Calculated properties

NpGa3 (Pm-3m, #221) by r2SCAN meta-GGA => optical absorption per unit volume of a small spherical particle in water between 400 and 700 nm 12 μm²/μm³, optical absorption per unit volume of a small spherical particle in water between 700 and 1350 nm 3.9 μm²/μm³